Calculations on RbCsZn2P2 (P-3m1, trigonal) with r2SCAN+rVV10 yield a mean atomic volume of 26.7 Å^3/atom.
With DFT-HSE06, we obtain for Ni3Si (Pm-3m, cubic) (+1% uniaxial strain parallel to [110]) (remark: without LO-TO splitting) an ω_max(Γ) of 332 cm^-1.
With DFT-r2SCAN, we obtain for AlTi5 (P-6m2, hexagonal) (under an applied pressure of 10 GPa) a mean atomic volume of 15.9 Å^3/atom.
Calculations on SrAg2Al3 (P6/mmm) with DFT (LDA) yield a lowest optical-branch frequency at the BZ center (negative for an imaginary mode) of 99.37 cm^-1.
Calculations on AgHg2GaTe4 (I-42m, tetragonal) ((001) biaxial strain, ε = +1.2%) with DFT-r2SCAN yield a mean atomic volume of 33.3 Å^3/atom.
Calculations on CsSbCl6 (R-3, rhombohedral) ((0001) biaxial strain, ε = -2.4%) with r2SCAN+D3(BJ)-ATM yield a total (electronic + ionic) dielectric constant of 5.3.
Calculations on Ba4PBiO (I4mm, tetragonal) with HSEsol yield a mean atomic volume of 33.8 Å^3/atom.
Calculations on Ta3NbAs2P2 (Cm, monoclinic) with DFT-PBEsol yield a bulk modulus B of 200 GPa.
With DFT-PBEsol, we obtain for ScNiAs (F-43m, cubic) (remark: without LO-TO splitting) an ω_max(Γ) of 271 cm^-1.
With rVV10, we obtain for Zr2S4Br3Cl (P1) a formation energy of -1.46 eV atom⁻¹.
With TASK, we obtain for Be2CdHgSe4 (I-4, tetragonal) a calculated direct gap Eg,dir of 2.246 eV.
With vdW-DF3-opt2, we obtain for Mg2Zn3Se3Te2 (R3m) a calculated VBM–CBM gap of 0.62 eV.
With DFT-r2SCAN, we obtain for Ca3Se2Te (P-3m1, trigonal) a cell parameter a of 4.303 Å, a c of 10.57 Å, a mass density of 3.973 g cm⁻³, an average distance from each atom to its closest neighbor of 3.024 Å, a shortest Ca–X distance (X in the first shell) of 3.000 Å and a maximum first-shell Ca–neighbour separation r_max of 3.139 Å.
With B3PW91, we obtain for Mg6TeS5 (Cm) a calculated VBM–CBM gap of 3.66 eV.
Calculations on La3Y2Ta2O12 (Cm) with DFT-PBEsol (remark: doubtful: a missing or small moment may come from starting with too little spin, or none) yield a calculated VBM–CBM gap of 0.00 eV.
Calculations on WMoRu2 (Pmmm) with HISS yield a lowest optical-branch frequency at the BZ center (negative for an imaginary mode) of 99.40 cm^-1.